Calculated properties

## Ge2SeTe (space group P21/m, No. 11), under +2.4% shear between [010] and [100]
rev-vdW-DF2 results
E(ε) − E(0): 2.414 meV atom⁻¹
shearing stress: 1.266 GPa

## Hf3TiO8 (space group C222), -1% biaxial strain in the (001) plane
DFT-PBE results
E(ε) − E(0): 1.769 meV atom⁻¹
⟨σ∥⟩ (tension positive): -1.933 GPa

## AgHgIn6 (space group P-6m2, No. 187), ε_biax = -1.5% in the (0001) plane
PET-MAD-S 1.6 (machine-learned potential) results
remark: doubtful: it relaxed to a cell whose proportions differ from the given one's by over 8%
E(ε) − E(0): 1.613 meV atom⁻¹
⟨σ∥⟩ (tension positive): -0.805 GPa

## Co6NbW (space group P-6m2, No. 187), ε_biax = +1.2% in the (0001) plane
MACE-MPA-0 (machine-learned potential) results
E(ε) − E(0): 4.986 meV atom⁻¹
⟨σ∥⟩ (tension positive): 5.461 GPa

## GaInNSb (space group R3m, No. 160), ε_biax = +0.8% in the (0001) plane
MACE-MPA-0 (machine-learned potential) results
E(ε) − E(0): 0.798 meV atom⁻¹
⟨σ∥⟩ (tension positive): 0.724 GPa

## O4SiTi (space group P-6m2, No. 187), [11-20] axis strained uniaxially by +0.5%
DFT-PBE results
E(ε) − E(0): 0.109 meV atom⁻¹
uniaxial stress (tension positive): 0.387 GPa

## BaHfZn2 (space group P4/mmm, No. 123), [110] axis strained uniaxially by -2%
SevenNet-l3i5 (machine-learned potential) results
remark: doubtful: it relaxed to a cell whose proportions differ from the given one's by over 8%
E(ε) − E(0): 2.607 meV atom⁻¹
uniaxial stress (tension positive): -1.697 GPa

## CdCl2 (space group R-3m, No. 166), [11-20] axis strained uniaxially by -2%
PBE+D3(BJ) results
E(ε) − E(0): 1.605 meV atom⁻¹
uniaxial stress (tension positive): -0.908 GPa

## AsCuZn (space group F-43m, No. 216), ε_biax = -2% in the (001) plane
PET-MAD-S 1.6 (machine-learned potential) results
E(ε) − E(0): 2.164 meV atom⁻¹
⟨σ∥⟩ (tension positive): -1.129 GPa

## B2InO6Sc (space group R-3, No. 148), [1-100] axis strained uniaxially by +2.4%
DFT-PBEsol results
E(ε) − E(0): 4.006 meV atom⁻¹
uniaxial stress (tension positive): 5.448 GPa

## MgPb4Se3Te2 (space group Cm, No. 8), under +0.75% shear between [100] and [010]
GFN1-xTB (tight binding) results
E(ε) − E(0): -4.176 meV atom⁻¹
shearing stress: -0.133 GPa

## AsIn2P (space group P-4m2, No. 115), ε_biax = +1.2% in the (001) plane
GFN1-xTB (tight binding) results
E(ε) − E(0): 1.445 meV atom⁻¹
⟨σ∥⟩ (tension positive): 0.716 GPa

## Ba3O4Sr (space group Pm-3m, No. 221), under +0.75% shear between [110] and [001]
PET-OMat-S+D3(BJ) (machine-learned potential) results
E(ε) − E(0): 0.148 meV atom⁻¹
shearing stress: 0.284 GPa

## GaIn3N4 (space group P3m1, No. 156), +3.6% biaxial strain parallel to (10-10), zero out-of-plane strain
DFT-PBEsol results
E(ε) − E(0): 35.44 meV atom⁻¹
⟨σ∥⟩ (tension positive): 10.29 GPa

## cubic BaO3Sn, [111] axis strained uniaxially by -0.5%
DFT-PBEsol results
E(ε) − E(0): 0.314 meV atom⁻¹
uniaxial stress (tension positive): -1.232 GPa

## IrPt7Si8 (space group Pm), +3% biaxial strain in the (100) plane
MACE-MPA-0 (machine-learned potential) results
E(ε) − E(0): 26.47 meV atom⁻¹
⟨σ∥⟩ (tension positive): 8.847 GPa